DFT results

| crystal | symmetry | system | method | photovoltaic efficiency η in sunlight [%] | Voc (solar illumination) [V] | Jsc/Pin under sunlight [mA/W] | J–V curve fill factor under solar irradiation [%] |
|---|---|---|---|---|---|---|---|
| Rb4PtC2I2 | C2/m, no. 12 | light: sun, lifetime: 1, gap: HSE06, bands: semilocal | a photovoltaic cell's simulation (drift-diffusion, with HSE06's gap and AMSET on r²SCAN's bands) | 16.7 | 0.79 | 276 | 77 |
| Ca3ScPS3 | P4/mmm, no. 123 | light: sun, lifetime: 1, gap: HSE06, bands: semilocal | a photovoltaic cell's simulation (drift-diffusion, with HSE06's gap and AMSET on r²SCAN's bands) | 5.4 | 0.22 | 459 | 54 |